Q: What does r²SCAN+U give for triclinic Ba₃Mo₂O₁₈P₄ (P1̄, No. 2)?
A: The theoretical band gap is 2.26 eV.

Q: What does HSE06 hybrid DFT give for monoclinic Tl₄OBr₂ (C2/m, No. 12)?
A: The theoretical band gap is 0.76 eV.

Q: What does HSE06 hybrid DFT give for Sr3Lu2O2F8 (C2/m)?
A: The theoretical band gap is 6.06 eV.

Q: What does GW (G0W0@r²SCAN) give for tetragonal MgBaKF₅ (P4/nmm, No. 129) (start: r²SCAN)?
A: The theoretical band gap is 10.11 eV.